Task: estimate the transition-state theory on r²SCAN+rVV10 result for the reaction BuPO3H2 → O2P(OH)Bu* + H* (by O-H scission; BuPO3H2 = butylphosphonic acid) on clean (110) surface of molybdenum (surface cell area 1.12 nm², p = 10 Pa) (remark: this method missed its lab check on sticking probabilities).
Answer: log10 of the net rate per site in s⁻¹ at 150 °C, ignoring competing reactions 4.3, log10 of the net rate per site in s⁻¹ at 250 °C, ignoring competing reactions 4.3, log10 of the net rate per site in s⁻¹ at 350 °C, ignoring competing reactions 4.3 and log10 of the net rate per site in s⁻¹ at 450 °C, ignoring competing reactions 4.2

Q: What does transition-state theory on optB88-vdW//r²SCAN+rVV10 give for the reaction RuCp2 → C10H9Ru* + H* (by C-H scission; RuCp2 = bis(cyclopentadienyl)ruthenium) at a full inhibitor layer of ethanol (bound by EtOH → C2H5O* + ½ H2; 4.7 per nm²), less one molecule per cell, on clean (111) surface of copper (surface cell area 1.48 nm², p = 10 Pa) (remark: not checked against measurements; an unconfirmed saddle; assumes that the H is carried off; the inhibitors move aside, over an unknown barrier; with estimated vibrations)?
A: The log10 of the net rate per site in s⁻¹ at 150 °C, ignoring competing reactions is -12.2, the log10 of the net rate per site in s⁻¹ at 250 °C, ignoring competing reactions is -9.8 and the log10 of the net rate per site in s⁻¹ at 350 °C, ignoring competing reactions is -8.2.

Q: What does transition-state theory on optB88-vdW//r²SCAN+rVV10 give for the reaction O-H* + HfCl4 → O-HfCl3* + HCl on amorphous Al2O3 with 7.2 OH per nm² (1.11 nm² cell, gas at 10 Pa) (remark: r2SCAN+rVV10 missed its lab check on sticking probabilities; includes a surface proton's move; one patch of a glass that a learned potential made; other bonds change too; the saddle may be that of another motion; the slab has a lower form)?
A: The log10 of the net rate per site in s⁻¹ at 150 °C, ignoring competing reactions is 4.0, the log10 of the net rate per site in s⁻¹ at 250 °C, ignoring competing reactions is 4.1, the log10 of the net rate per site in s⁻¹ at 350 °C, ignoring competing reactions is 4.1 and the log10 of the net rate per site in s⁻¹ at 450 °C, ignoring competing reactions is 4.0.

Task: estimate the transition-state theory on rev-vdW-DF2//r²SCAN+rVV10 result for the reaction Ru(dmpd)2 → C14H21Ru* + H* (by C-H scission; Ru(dmpd)2 = bis(2,4-dimethylpentadienyl)ruthenium) at a full inhibitor layer of bis(dimethylamino)dimethylsilane (bound by SiMe2(NMe2)2 → SiC6H17N2* + ½ H2; 1.9 per nm²), less one molecule per cell, on bare Ru(0001) (1.57 nm² cell, gas at 10 Pa) (remark: not checked against measurements; a higher saddle may lie on the way; a spectator ligand has slipped on or left its metal; an unconfirmed saddle; assumes that the H is carried off; the inhibitors move aside, over an unknown barrier; with estimated vibrations).
Answer: log10 of the net rate per site in s⁻¹ at 150 °C, ignoring competing reactions 4.2, log10 of the net rate per site in s⁻¹ at 250 °C, ignoring competing reactions 4.1 and log10 of the net rate per site in s⁻¹ at 350 °C, ignoring competing reactions 3.7

Task: estimate the transition-state theory on optB88-vdW//r²SCAN+rVV10 result for the reaction PhCOOH → C7H5O2* + H* (PhCOOH = benzoic acid) on amorphous Si<sub>3</sub>N<sub>4</sub> with 4.3×10¹⁴ cm⁻² NH<sub>2</sub> and 4.3×10¹⁴ cm⁻² NH (surface cell area 1.16 nm², p = 10 Pa) (remark: r2SCAN+rVV10 missed its lab check on sticking probabilities; its edge-sharing tetrahedra may be unusually reactive; no saddle was found; one patch of a glass that a learned potential made; the product can fall back, so it assumes a further step that takes 1 s; the slab has a lower form).
Answer: log10 of the net rate per site in s⁻¹ at 150 °C, ignoring competing reactions 2.1, log10 of the net rate per site in s⁻¹ at 250 °C, ignoring competing reactions -1.1, log10 of the net rate per site in s⁻¹ at 350 °C, ignoring competing reactions -3.2 and log10 of the net rate per site in s⁻¹ at 450 °C, ignoring competing reactions -4.7

Q: What does transition-state theory on r²SCAN+rVV10 give for the reaction Si-H* + BuSH → Si-SBu* + H2 (BuSH = butanethiol) on 4H-SiC(0001) with 1 ML of H (one atop each surface Si) (surface cell area 0.98 nm², p = 10 Pa) (remark: this method missed its lab check on sticking probabilities; on the hexagonally stacked one of this polytype's two terraces)?
A: The log10 of the net rate per site in s⁻¹ at 150 °C, ignoring competing reactions is -22.2, the log10 of the net rate per site in s⁻¹ at 250 °C, ignoring competing reactions is -18.0, the log10 of the net rate per site in s⁻¹ at 350 °C, ignoring competing reactions is -15.2 and the log10 of the net rate per site in s⁻¹ at 450 °C, ignoring competing reactions is -13.2.

Q: What does transition-state theory on optB88-vdW//r²SCAN+rVV10 give for the reaction MoO2Cl2 → MoO2Cl* + Cl* at a full inhibitor layer of 3-hexyne (bound by hexyne → C6H9* + ½ H2; 3.0 per nm²), less one molecule per cell, on clean (111) surface of platinum (surface cell area 1.67 nm², p = 10 Pa) (remark: not checked against measurements; from a constrained structure, not a true saddle; the product can fall back, so it assumes a further step that takes 1 s; with estimated vibrations)?
A: The log10 of the net rate per site in s⁻¹ at 250 °C, ignoring competing reactions is -2.2, the log10 of the net rate per site in s⁻¹ at 400 °C, ignoring competing reactions is -4.6 and the log10 of the net rate per site in s⁻¹ at 550 °C, ignoring competing reactions is -6.1.

Q: What does transition-state theory on r²SCAN+rVV10 give for the reaction O-[C8H11O2Si]* + Hf(NMe2)4 → O-Hf(NMe2)3* + [C8H11O2Si]NMe2 (Hf(NMe2)4 = tetrakis(dimethylamido)hafnium) at a full inhibitor layer of trimethoxy(phenyl)silane (bound by SiPh(OMe)3 + H* → SiC8H11O2* + CH4O; 2.1 per nm²), less one molecule per cell, on amorphous SiO<sub>2</sub> surface with an OH density of 4.1 nm⁻² (surface cell area 1.45 nm², p = 10 Pa) (remark: not checked against measurements; from a constrained structure, not a true saddle; one patch of a glass that a learned potential made; the reference layer relaxed to a lower form; the slab has a lower form; with estimated vibrations)?
A: The log10 of the net rate per site in s⁻¹ at 150 °C, ignoring competing reactions is -5.8, the log10 of the net rate per site in s⁻¹ at 250 °C, ignoring competing reactions is -5.6 and the log10 of the net rate per site in s⁻¹ at 350 °C, ignoring competing reactions is -5.4.

Q: What does transition-state theory on r²SCAN+rVV10 give for the reaction Mo(NtBu)2(NMe2)2 → Mo(NtBu)2(NMe2)* + NMe2* (Mo(NtBu)2(NMe2)2 = bis(tert-butylimido)bis(dimethylamido)molybdenum) on clean TiN(100) (surface cell area 1.78 nm², p = 10 Pa) (remark: this method missed its lab check on sticking probabilities; the product can fall back, so it assumes a further step that takes 1 s)?
A: The log10 of the net rate per site in s⁻¹ at 150 °C, ignoring competing reactions is -2.1, the log10 of the net rate per site in s⁻¹ at 250 °C, ignoring competing reactions is 0.3, the log10 of the net rate per site in s⁻¹ at 350 °C, ignoring competing reactions is 0.6 and the log10 of the net rate per site in s⁻¹ at 450 °C, ignoring competing reactions is 0.8.

Q: What does transition-state theory on rev-vdW-DF2//r²SCAN+rVV10 give for the reaction C5H13O2Si* + H2O → C5H14O3Si + H* at a full inhibitor layer of trimethoxy(propyl)silane (bound by Si(nPr)(OMe)3 → SiC5H13O2* + CH2O* + ½ H2; 2.0 per nm²) on clean (110) surface of tungsten (surface cell area 1.48 nm², p = 10 Pa) (remark: r2SCAN+rVV10 missed its lab check on layers' densities and losses; a lower path may exist; other bonds change too; the loss may only thin the layer; the reference surface relaxed to a lower form; with estimated vibrations)?
A: The log10 of the net rate per site in s⁻¹ at 150 °C, ignoring competing reactions is -9.0, the log10 of the net rate per site in s⁻¹ at 250 °C, ignoring competing reactions is -7.1, the log10 of the net rate per site in s⁻¹ at 350 °C, ignoring competing reactions is -5.8 and the log10 of the net rate per site in s⁻¹ at 450 °C, ignoring competing reactions is -4.9.

Q: What does transition-state theory on optB88-vdW//r²SCAN+rVV10 give for the reaction O-H* + Ru(tmm)(CO)3 → O-Ru(CO)3(tmm·H)* (Ru(tmm)(CO)3 = tricarbonyl(trimethylenemethane)ruthenium) at a full inhibitor layer of butylphosphonic acid (bound by BuPO3H2 + OH* → PC4H10O3* + H2O; 4.5 per nm²), less one molecule per cell, on hydroxylated monoclinic ZrO2(-111), with 4.5 bridging OH per nm² (1.33 nm² cell, gas at 10 Pa) (remark: not checked against measurements; a higher saddle may lie on the way; from a constrained structure, not a true saddle; the product can fall back, so it assumes a further step that takes 1 s; the reference layer relaxed to a lower form; the true top may be higher; with estimated vibrations)?
A: The log10 of the net rate per site in s⁻¹ at 150 °C, ignoring competing reactions is -34.0, the log10 of the net rate per site in s⁻¹ at 250 °C, ignoring competing reactions is -30.1 and the log10 of the net rate per site in s⁻¹ at 350 °C, ignoring competing reactions is -27.4.

Task: estimate the transition-state theory on r²SCAN+rVV10 result for the reaction O-H* + HfCpCl3 → O-Hf(C5H5)Cl2* + HCl (HfCpCl3 = trichloro(cyclopentadienyl)hafnium) at a full inhibitor layer of bis(dimethylamino)dimethylsilane (bound by SiMe2(NMe2)2 + H* → SiC4H12N* + C2H7N; 1.7 per nm²) on amorphous HfO<sub>2</sub> surface with an OH density of 6.7 nm⁻² (surface cell area 1.19 nm², p = 10 Pa) (remark: not checked against measurements; from a constrained structure, not a true saddle; one patch of a glass that a learned potential made; with estimated vibrations).
Answer: log10 of the net rate per site in s⁻¹ at 150 °C, ignoring competing reactions -8.9, log10 of the net rate per site in s⁻¹ at 250 °C, ignoring competing reactions -7.1 and log10 of the net rate per site in s⁻¹ at 350 °C, ignoring competing reactions -5.9